First-principles data

Cd5MgSe4Te2 [P31m] by GGA-PBEsol -> electron effective mass 0.08 m_e
CdLiNbPt [F-43m] by LDA -> electron effective mass 0.23 m_e
Ga3AlSbAs3 [Pmm2] by LDA (remark: doubtful) -> electron effective mass 0.04 m_e
ScInN2 [P4/nmm] by M06-SX -> electron effective mass 0.34 m_e
InAl4Sb5 [I-4m2] by r2SCAN+D3(BJ) -> electron effective mass 0.30 m_e
Be6OTe5 [P31m] by GGA-PBEsol -> electron effective mass 0.39 m_e
BaSiCl6 [Fm-3m] by AM05 -> electron effective mass 0.53 m_e
BeCdS4Zn2 [P-42m] by GGA-PBEsol -> electron effective mass 0.21 m_e